Computed values

crystal	system	theory	remark	result
Ge-I	substitutional Mg atom, at the measured lattice, charge -2, Td symmetry, local vibrational mode: the only one, 3-fold degenerate	RPBE	the cell may be too small	harmonic wavenumber (64-site cell, one k-point) 381 cm-1
hydroxylated α-Al2O3(0001), with 15.3 bridging OH per nm²	band of the antisymmetric C-H stretch of CH3 bonded to Al (10 modes per cell) at the reacting site after the step O-SiMe3* + Al2Me6 → O-Al2Me5* + SiMe4 (earlier: SiMe3(NMe2) binds at O-H and loses NMe2 as HNMe2), 1.4 nm² cell	DFT (PBEsol)	such values missed their lab check in r2SCAN+rVV10; the product may have lower forms	harmonic wavenumber (intensity-weighted mean) 3008 cm-1
clean Si(001)-(2×1) surface	band of the wag of NH2 bonded to Ge (mixed with the Ge-N stretch of NH2 bonded to Ge; one mode per cell) at the reacting site after the step NH3(g) → NH2* + H* (at neighbouring atoms of two dimers in one row (bare Ge and bare Ge)), simulation cell of 2.4 nm²	rev-vdW-DF2	the product may have lower forms	harmonic wavenumber 658 cm-1
bare Ru(0001) surface	band of the symmetric C-H stretch of CH3 bonded to Si (one mode per cell) at the reacting site after the step SiMe3* → SiMe2* + Me* (earlier: SiMe3(NMe2) dissociates at its bond to NMe2), simulation cell of 1.0 nm²	r2SCAN+rVV10	such values missed their lab check in r2SCAN+rVV10; the product may have lower forms	harmonic wavenumber 3003 cm-1; anharmonic wavenumber (Morse estimate) 2874 cm-1; harmonic wavenumber with D in place of H 2156 cm-1